First-principles data

hybrid DFT (HSE06) run on Na2LiRhH6 in #225, magnesium dopant on a lithium site (MgLi), substituted fraction x = 1/4 (remark: doubtful) finished: total spin moment ms of the cell = 0.000 μ_B, maximum local spin moment = 0.000 μ_B
DFT (LDA) run on CaThI6 in #148, neutral native calcium interstitial (Ca_i), 32-atom host supercell (remark: doubtful: the moment doesn't fit the electron count, so bands are partly filled on this k-mesh) finished: calculated widest band gap in the vicinity of the Fermi level = 2.826 eV, calculated highest occupied to lowest unoccupied eigenvalue gap = 0.000 eV
DFT-PBEsol run on AgZn2Ga in #160, (11-20) face, 5.8 Å thick film finished: surface energy = 0.85 J/m^2
DFT (r2SCAN) run on Eu2PBr in #166, (10-10) face, 7.3 Å thick film (remark: doubtful: it includes the strain energy of another functional's geometry) finished: surface energy = 0.79 J/m^2
BEEF-vdW run on KTcO3 in #11, (001) face, 13.0 Å thick film (remark: doubtful: it includes the strain energy of another functional's geometry) finished: surface energy = 0.15 J/m^2
PBEsol+DMFT run on Cu2Pd3O8 in Imm2 finished: largest screened d-shell local moment in the paramagnetic phase = 0.645 μ_B, largest instantaneous d-electron local moment = 1.142 μ_B
DFT (r2SCAN) run on Mg8In in #139, neutral boron in an interstitial position (B_i), 27-atom host supercell finished: maximum host-atom displacement Δr_max = 0.081 Å
MACE-MPA-0 (machine-learned potential) run on MgRuNiGa in #216, neutral magnesium on the gallium site (MgGa), vs. pure elements, 32 atoms/cell finished: energy of formation = 1.04 eV
DFT (LDA) run on AgGeSeS2 in #12 finished: formation energy from the elements = -0.22 eV/atom
DFT-PBEsol run on Cd3HgZn6S10 in #6 finished: mean nearest-neighbour (NN) distance of mercury for a coordination number of 4 = 2.508 Å, mean nearest-neighbour (NN) distance of cadmium for a coordination number of 4 = 2.487 Å
SevenNet-l3i5 (machine-learned potential) run on Mo4SSeTe6 in #1, niobium dopant on a molybdenum site (NbMo) (site 2 of 4), substituted fraction x = 1/16 (remark: doubtful: it includes the strain energy of another functional's geometry) finished: substitutional energy = -0.54 eV
mBEEF run on AgBrCl in Cm (remark: doubtful: it includes the strain energy of another functional's geometry) finished: formation energy from the elements = -0.41 eV/atom